At the DFT-r2SCAN level, K5ThF9 (Cmc21) shows a low-frequency dielectric constant of 8.
At the HSE06 + spin-orbit coupling level, holes in the valence band of YBS3 (P21/c) shows a thermoelectric power (TEP) at 600 K with doping of 1e+18 per cubic centimetre of 697 uV/K, a thermoelectric power (TEP) at 600 K with doping of 1e+19 per cubic centimetre of 498 uV/K, a thermoelectric power (TEP) at 600 K with doping of 1e+20 per cubic centimetre of 303 uV/K and a thermoelectric power (TEP) at 600 K with doping of 1e+21 per cubic centimetre of 130 uV/K.
At the HSE06 + spin-orbit coupling level, K2SrCdSb2 (Pmc21) shows an undoped Seebeck coefficient α at 600 K (scattering rate ∝ DOS) of -608 uV/K and an undoped Seebeck coefficient α at 900 K (scattering rate ∝ DOS) of -414 uV/K.
At the HSE06 + spin-orbit coupling level, As5Te7I (Cm) shows an undoped Seebeck coefficient α at room temperature (scattering rate ∝ DOS) of -830 uV/K, an undoped Seebeck coefficient α at 600 K (scattering rate ∝ DOS) of -439 uV/K and an undoped Seebeck coefficient α at 900 K (scattering rate ∝ DOS) of -307 uV/K.
At the DFT-r2SCAN level, SrTiGe2O7 (C2) shows a C44 of 78.9 GPa, a C55 of 79.9 GPa, a C66 of 53.0 GPa, a C15 of 7.7 GPa, a C25 of 32.2 GPa and a C35 of 17.9 GPa.
According to r2SCAN+rVV10, Cs3AuO (P63/mmc) has a F_vib including zero-point energy at 50 K of 13 meV atom⁻¹, a F_vib including zero-point energy at 100 K of 1 meV atom⁻¹, a F_vib including zero-point energy at 200 K of -39 meV atom⁻¹, a F_vib including zero-point energy at 298 K of -90 meV atom⁻¹, a F_vib including zero-point energy at 600 K of -291 meV atom⁻¹ and a F_vib including zero-point energy at 1000 K of -617 meV atom⁻¹.
At the r2SCAN+U level, MnTiTeO6 (P-31c) (T/K = 600) shows a frequency below which phonons contribute 50% of κ_L in 100 nm grains of 82 cm⁻¹ and a frequency below which phonons contribute 90% of κ_L in 100 nm grains of 311 cm⁻¹.
At the DFT-r2SCAN level, Ca3AlN3 (P21/c) shows a F_vib including zero-point energy at 50 K of 63 meV atom⁻¹, a F_vib including zero-point energy at 100 K of 62 meV atom⁻¹, a F_vib including zero-point energy at 200 K of 53 meV atom⁻¹, a F_vib including zero-point energy at 298 K of 37 meV atom⁻¹, a F_vib including zero-point energy at 600 K of -50 meV atom⁻¹ and a F_vib including zero-point energy at 1000 K of -222 meV atom⁻¹.